Calculations on CuCrSbO6 (P42nm) with r2SCAN+U yield a gap slope with pressure of 9.4 meV/GPa, a calculated gap slope with log volume of -2.01 eV, a calculated least direct gap slope with log volume of -2.72 eV, a log moment slope with log volume of 0.67 and a hydrostatic bulk modulus of 215 GPa.

Calculations on ScMgGa2 (Cmcm) with DFT (r2SCAN) yield a quadrupole coupling size (Mg) of 5.05 MHz, a highest NQR line (Mg) of 1.51 MHz, a field gradient Vzz (Ga) of 5.32 ×10²¹ V/m², a field gradient's asymmetry (Ga) of 0.10, a quadrupole coupling size (Ga) of 22.0 MHz and a highest NQR line (Ga) of 11.0 MHz.

Calculations on cesium hexabromotungstate(IV) (Cs2WBr6) (Fm-3m) with r2SCAN+U+rVV10 yield a distance to the next valence band of its spin of 0.01 eV.

With DFT (r2SCAN), we obtain for Sr2IrTaO6 (Fm-3m) a nearest neighbours (Ta–O) of 1.97 Å, a nearest neighbours (Ir–O) of 2.02 Å and a nearest neighbours (Sr–O) of 2.82 Å.

Calculations on Y4BTe3 (Cmmm) with r2SCAN+rVV10 yield a mean Bader charge (Y) of 1.70 e, a mean Bader charge (B) of -2.47 e and a mean Bader charge (Te) of -1.44 e.

Calculations on Ca3Au3Sn2 (Cmcm) with DFT (r2SCAN) yield a states at Fermi level with spin-orbit coupling of 0.55 per eV per atom.

Calculations on Pm6NiSi2S14 (P3) with DFT (r2SCAN) yield a mean Bader basin volume (Pm) of 18.0 Å³, a mean Bader basin volume (Ni) of 11.1 Å³, a mean Bader basin volume (Si) of 5.3 Å³ and a mean Bader basin volume (S) of 26.6 Å³.

Calculations on Na2SrHgBr6 (R3) with r2SCAN + SOC yield a valence spin splitting of 4 meV, a valence spin splitting coefficient α of 0.05 eV Å and a conduction spin splitting of 0.00 meV.